{"compound": "MnRhNiGe", "space_group": "F-43m", "system": "fixed MnRhNiSn cell", "method": "PBE", "net magnetic moment [μB/atom]": 1.1}
{"compound": "tetragonal PbVO₃", "system": "ferromagnetic (110) planes stacked antiferromagnetically", "method": "PBE", "net magnetic moment [μB/atom]": 0.0}
{"compound": "MnCa₄S₅", "space_group": "P-6m2", "method": "PBEsol", "net magnetic moment [μB/atom]": 0.5}
{"compound": "Cu₂FeSnSe₄", "space_group": "Fmm2", "system": "-1.6% (100) biaxial strain", "method": "PBE", "net magnetic moment [μB/atom]": 0.0}
{"compound": "Cr₃MnSi₄", "space_group": "R3", "system": "+0.8% (0001) biaxial strain", "method": "LAK", "remark": "doubtful", "net magnetic moment [μB/atom]": 0.7}
{"compound": "LuNiFeO₄", "space_group": "R3m", "system": "-1% (0001) biaxial strain", "method": "PBE", "net magnetic moment [μB/atom]": 0.7}
{"compound": "Co₂Cu₃Al₂", "space_group": "R3m", "system": "+0.5% (0001) biaxial strain", "method": "PBEsol", "net magnetic moment [μB/atom]": 0.4}
{"compound": "Fe₆SnPb₂Si₃", "space_group": "P3m1", "system": "fixed Fe₆SnGe₂Si₃ cell", "method": "PBEsol", "net magnetic moment [μB/atom]": 0.5}
{"compound": "SrBaRu₂O₆", "space_group": "P4/mmm", "method": "r2SCAN", "remark": "doubtful", "net magnetic moment [μB/atom]": 0.4}
{"compound": "Fe₃Ni₃AlSb", "space_group": "Amm2", "system": "-0.75% (001) biaxial strain", "method": "PBEsol", "net magnetic moment [μB/atom]": 0.8}
{"compound": "Mo₃ReS₅Se₃", "space_group": "P3m1", "method": "LAK", "net magnetic moment [μB/atom]": 0.1}
{"compound": "NaGdO₂", "space_group": "I4₁/amd", "method": "PBEsol", "net magnetic moment [μB/atom]": 1.8}
{"compound": "NiMo", "space_group": "P4/mmm", "system": "fixed NiCu cell", "method": "rSCAN", "net magnetic moment [μB/atom]": 0.0}
{"compound": "CaHgFeF₆", "space_group": "P-31c", "method": "PBE+U", "net magnetic moment [μB/atom]": 0.0}
{"compound": "FeMgO₂", "space_group": "C2/m", "method": "PBE", "remark": "not the ground state", "net magnetic moment [μB/atom]": 0.0}
{"compound": "Fe₂Co₃Pt₃", "space_group": "P-4m2", "system": "fixed Fe₂Co₃Ni₃ cell", "method": "LAK", "net magnetic moment [μB/atom]": 1.5}
{"compound": "InCrO₃", "space_group": "Pna2₁", "system": "+2.4% (100) biaxial strain", "method": "LDA", "net magnetic moment [μB/atom]": 0.6}
{"compound": "WFe₂Al", "space_group": "Fm-3m", "method": "PBEsol", "remark": "not the ground state", "net magnetic moment [μB/atom]": 0.2}
{"compound": "MnGaSe₂Br", "space_group": "P2/m", "method": "PBEsol", "remark": "not the ground state", "net magnetic moment [μB/atom]": 1.0}
{"compound": "WVS₂Te₂", "space_group": "P3m1", "system": "+3% (0001) biaxial strain", "method": "PBE", "net magnetic moment [μB/atom]": 0.1}
{"compound": "Hf₂CrN₃", "space_group": "P-3m1", "method": "PW91", "remark": "not the ground state", "net magnetic moment [μB/atom]": 0.3}
{"compound": "YGdCuO₄", "space_group": "Cmcm", "system": "fixed LaGdCuO₄ cell", "method": "HSE06", "net magnetic moment [μB/atom]": 1.0}
{"compound": "CrFeBr₆", "system": "nanosheet", "method": "PBE", "remark": "not the ground state", "net magnetic moment [μB/atom]": 1.0}
{"compound": "B2 PdMn", "method": "LDA", "net magnetic moment [μB/atom]": 0.0}